Calculated properties

compound  space group  functional  shear modulus [GPa]  Young's modulus [GPa]
cubic AlPd4  No. 198  r2SCAN+rVV10  48  132